DFT-r2SCAN run on CdGeTe₄Tl₂ in No. 121 finished: electronic permittivity = 11.97
DFT-r2SCAN run on caesium hexafluorogermanate (Cs₂GeF₆) in No. 164 finished: electronic permittivity = 2.18, lowest optical vibration at Γ = 56 cm⁻¹, highest vibration at Γ, with the longitudinal shift = 622 cm⁻¹
DFT-r2SCAN run on NaLiCdSe2 in P3m1 finished: electronic permittivity = 5.08, lowest optical vibration at Γ = 64 cm⁻¹, highest vibration at Γ, with the longitudinal shift = 358 cm⁻¹